When hexagonal Ti$_{6}$InBi (P$\bar{6}$m2) is calculated with PET-MAD-S 1.6 (machine-learned potential) (remark: doubtful: the cell and its end members may not have kept one structure), the energy of mixing from Ti3In and Ti3Bi in the P63/mmc structure is -5.686 meV/atom.